LC-ωPBE-D3(BJ)/SMD//B3LYP-D4 with no outer waters run on aqueous equilibrium [Fe(H2O)6]²⁺ + C10H12N2O8⁴⁻ ⇌ [Fe(C10H12N2O8)]²⁻ + 6 H2O, ligand, in any protonation state: ethylenediaminetetraacetate (remark: the same calculation in ωB97M-V/SMD missed its lab check; the method's mean absolute error on like measurements is 10.4 log units) finished: log K for binding at 25 °C = 48.0
RPBE//rev-vdW-DF2 run on the reaction SiHF3* → SiHF2* + F* on Si-terminated Mo5Si3(110) (remark: not checked against measurements) finished: Δ_rE for separately adsorbed species = -0.55 eV